{"compound": "Mg2S2SeZn (310)", "space_group": "Cmc2_1, No. 36", "method": "r2SCAN meta-GGA", "γ_surf [J/m^2]": 0.53}
{"compound": "orthorhombic ZnSiN2", "space_group": "Pna21", "system": "(100) surface", "method": "DD-RSH-CAM, as a correction to r2SCAN+rVV10", "DD-RSH-CAM electron affinity [eV]": 1.79, "ionisation energy of the most stable surface (DD-RSH-CAM) [eV]": 7.40}
{"compound": "Be8Mg7P32RuSi16", "space_group": "P1, No. 1", "method": "r2SCAN meta-GGA", "modulus of rigidity [GPa]": 38, "Young's modulus [GPa]": 100}
{"compound": "O25P6Sr10 (10-10)", "space_group": "P3, No. 143", "method": "r2SCAN meta-GGA", "γ_surf [J/m^2]": 0.90}
{"compound": "AsMnNi (210)", "space_group": "Pnma, No. 62", "method": "RPBE", "adsorption energy of atomic hydrogen at the GGA-RPBE level [eV]": -0.43, "RPBE adsorption energy of OH [eV]": -0.03, "DFT-RPBE adsorption energy of atomic hydrogen minus that of OH [eV]": -0.40}
{"compound": "HgIn2Se3", "space_group": "P3m1, No. 156", "method": "r2SCAN+rVV10", "theoretical band gap [eV]": 0.00}
{"compound": "AgSbTe", "space_group": "C2/m", "system": "(20-1) surface", "method": "r2SCAN+rVV10", "remark": "perhaps lowered by a distortion", "γ_surf [J/m^2]": 0.32}
{"compound": "Be15CuO16 (001)", "space_group": "Cm, No. 8", "method": "r2SCAN meta-GGA", "γ_surf [J/m^2]": 1.36}
{"compound": "FeSn3Tc2", "space_group": "Cmmm, No. 65", "method": "r2SCAN meta-GGA", "volumetric mass density [g/cc]": 8.47, "cohesive energy per atom [eV atom⁻¹]": 4.45, "electronic density of states at the Fermi level N(EF) [per eV per atom]": 0.58}
{"compound": "Hg(SH)Br", "space_group": "P63mc", "method": "HSE06 hybrid DFT", "theoretical minimum direct band gap [eV]": 2.09, "theoretical Eg (with SOC) [eV]": 2.05}
{"compound": "B2O6Pb2Zn", "space_group": "C2/m, No. 12", "method": "r2SCAN meta-GGA", "volumetric mass density [g/cc]": 7.49, "energy above the convex hull of competing phases [meV atom⁻¹]": 53, "cohesive energy per atom [eV atom⁻¹]": 5.25}
{"compound": "barium zinc oxide (01-12)", "space_group": "P3_121, No. 152", "method": "DD-RSH-CAM, as a correction to r2SCAN", "remark": "about 1.0 eV less on a face of like energy", "ionisation energy (DD-RSH-CAM) [eV]": 6.85, "DD-RSH-CAM electron affinity [eV]": 1.40}
{"compound": "Sb8Te9", "space_group": "R-3m, No. 166", "method": "r2SCAN meta-GGA", "modulus of rigidity [GPa]": 15, "Young's modulus [GPa]": 38}
{"compound": "SrLa3MgAlO8", "space_group": "Amm2", "method": "PBE0", "PBE0 band gap [eV]": 4.91}
{"compound": "EuLa2O3 (10-11)", "space_group": "P-3m1, No. 164", "method": "r2SCAN+rVV10", "γ_surf [J/m^2]": 1.12}
{"compound": "NiAsO3", "space_group": "P1", "method": "r2SCAN (on a learned potential's structures, which DFT didn't relax again where its forces were small, with any size correction from that potential's own relaxations)", "diffusion barrier of interstitial copper along the most favourable path [eV]": 0.853}